Computed values

Q: What does r2SCAN+rVV10 give for ScAg₃Sb₂ (space group Amm2)?
A: The D_calc is 7.82 g/cc, the formation energy with respect to competing phases is 31 meV atom⁻¹, the atomisation energy per atom is 3.56 eV atom⁻¹ and the electronic density of states at the Fermi level N(EF) is 0.25 per eV per atom.

Task: estimate the r2SCAN+rVV10 result for Bi₂CoTe₅ (space group P1̄).
Answer: D_calc 7.37 g/cc, formation energy with respect to competing phases 50 meV atom⁻¹, atomisation energy per atom 3.01 eV atom⁻¹ and electronic density of states at the Fermi level N(EF) 0.27 per eV per atom